First-principles data

Compound; Space group; Method; Result
Co4ScSn2Ta; P4/mmm, #123; DFT (r2SCAN); "frozen-geometry energy gain of ferromagnetic over antiparallel order 119.6 meV per magnetic atom; change in ferromagnetic stabilization energy per 1% increase in volume -2.43 meV per magnetic atom; relative volume difference between parallel and antiparallel spin alignments (parallel minus antiparallel) -0.79 %; ratio of local moment magnitudes in the ferromagnetic state to those in the antiferromagnetic state 0.99"
Co2MgSc3; P4/mmm, #123; DFT (r2SCAN); "frozen-geometry energy gain of ferromagnetic over antiparallel order 15.0 meV per magnetic atom; change in ferromagnetic stabilization energy per 1% increase in volume 1.48 meV per magnetic atom; ratio of local moment magnitudes in the ferromagnetic state to those in the antiferromagnetic state 1.04; relative volume difference between parallel and antiparallel spin alignments (parallel minus antiparallel) 0.60 %"
CrCu2FeO4; P2/m, #10; r2SCAN+U; "frozen-geometry energy gain of ferromagnetic over antiparallel order -19.9 meV per magnetic atom; change in ferromagnetic stabilization energy per 1% increase in volume 1.46 meV per magnetic atom; relative volume difference between parallel and antiparallel spin alignments (parallel minus antiparallel) 0.33 %; ratio of local moment magnitudes in the ferromagnetic state to those in the antiferromagnetic state 1.00; fraction of the energy advantage of antiparallel over parallel spins lost on a 1% increase in volume 7.3 %; AFM stabilization energy relative to FM order at identical geometry 20 meV per magnetic atom"
Fe5Ir3; Im-3m, #229; DFT-PBE; "frozen-geometry energy gain of ferromagnetic over antiparallel order -13.7 meV per magnetic atom; change in ferromagnetic stabilization energy per 1% increase in volume 3.29 meV per magnetic atom; relative volume difference between parallel and antiparallel spin alignments (parallel minus antiparallel) 1.16 %; ratio of local moment magnitudes in the ferromagnetic state to those in the antiferromagnetic state 1.19"